DFT results

magnesium mercury arsenide (Mg3HgAs16) (space group C2), temperature: 300, bands: hse06, carriers: holes, doping: 19
functional: AMSET without the carriers' screening of phonons (r2SCAN's bands fitted to HSE06's, with spin-orbit coupling)
p-type carrier mobility at room temperature computed with AMSET: 42 cm²/Vs
AMSET hole mobility along the second-best axis at room temperature: 6 cm²/Vs
polar optical phonon (POP) fraction of intrinsic hole scattering at room temperature: 85 %
inverse hole lifetime due to polar phonons in the impurity-free crystal at room temperature: 66.9 per ps
hole mobility at p = 10¹⁹ cm⁻³ and 300 K (AMSET): 35 cm²/Vs
AMSET-predicted p-type electrical conductivity at a carrier density of 10¹⁹ cm⁻³ and T = 300 K: 57 S/cm

B1 holmium monosulfide
functional: isotropic Eliashberg theory in PBEsol
isotropic Migdal–Eliashberg critical temperature: 2.2 K

Fe3Cu (space group Fm-3m), (111) surface
functional: DFT (r2SCAN)
electron work function: 4.26 eV

In6Rb2As4Se (space group Fmm2), temperature: 600, bands: hse06, carriers: holes, doping: 19
functional: r2SCAN's bands fitted to HSE06's (with spin-orbit coupling)
E_g used (HSE06+SOC): 1.00 eV

NbTlI2Br4 (space group P1)
functional: r2SCAN+rVV10
enthalpy of formation: -0.84 eV/atom

NbO-type tungsten mononitride
functional: DFT (r2SCAN)
density ρ: 14.29 g/cm³
energy above the convex hull of competing phases: -14 meV atom⁻¹
E_coh: 6.86 eV/atom
DOS at E_F: 0.26 per eV per atom
experiment: WN (phase not stated): density = 15940 kg/m³

NiBeAs (space group F-43m), spin-orbit: if heavy
functional: phonons alone in r2SCAN, at 300 K
electron-phonon resistivity ρ_e-ph at room temperature: 18.30 μΩ cm
electron mean free path λ at room temperature (r2SCAN, with any SOC correction): 5.1 nm

Sn2In6Cd2AsP9(011) slab (space group C2)
functional: r2SCAN+rVV10
surface formation energy: 0.82 J/m^2

barium lanthanum palladium silicide (Ba3LaPd3Si20) (space group Pm-3n)
functional: DFT (r2SCAN)
shear modulus μ: 37 GPa
E: 97 GPa

Mn-Pd compound MnPd5 (space group Cmmm)
functional: DFT-PBEsol
phonon-limited resistivity along the most conductive direction at room temperature: 8.95 μΩ cm
average phonon-limited current spin polarization: 58 %
magnitude of the mean phonon-limited current spin polarization: 58 %
phonon-limited current spin polarization P, maximized over direction: 64 %

praseodymium ruthenium oxide (PrRuO4) (space group P2_1/c)
functional: r2SCAN+U
remark: 4f levels left out
calculated minimum direct energy gap: 1.28 eV

gold tantalum selenide (Au3TaSe4) (space group P-43m)
functional: r2SCAN+rVV10
shear modulus μ: 16 GPa
E: 43 GPa